Computed values

Compound; Theory; Remark; Fraction of Ga with CN = 4 [%]; Fraction of Ga with CN = 5 [%]; Fraction of Ga with CN = 6 [%]
amorphous InGaZnO4; r²SCAN; a learned potential made the glass; 69; 28; 3